| Crystal | Symmetry | System | Functional | Remark | ²⁷Al isotropic hyperfine coupling constant [MHz] | b(²⁷Al) = (A∥ − A_iso)/2 [MHz] |
|---|---|---|---|---|---|---|
| aluminum nitride | - | Hf_Al-Ca_Al complex, charge -1, spin 1/2, about C1 symmetry, nucleus: Al with 4 N at 1.87 to 1.90 Å, 5.33 Å from the atom with the most spin | DD-PBE0 on HSE06 geometries | the isotropic part lacks core polarization | 30.6 | 1.24 |
| α-Al2O3 | R-3c | N on O's site next to Zr on Al's site, charge -1, spin 1/2, about C1 symmetry, nucleus: Al with 6 O at 1.81 to 1.99 Å, 3.58 Å from the atom with the most spin | HSE06 hybrid DFT | the isotropic part lacks core polarization | 15.1 | 0.77 |
| m-zirconia | - | N_O-Al_Zr complex, charge -1, spin 1/2, on the O site with 3 Zr at a mean 2.09 Å, about C1 symmetry, nucleus: Al with 5 O at 1.86 to 2.10 Å and 1 N at 2.00 Å, part of the defect, 2.0 Å from the atom with the most spin | DD-PBE0 on HSE06 geometries | this charge is never the stable one; the isotropic part lacks core polarization | -32.6 | 0.62 |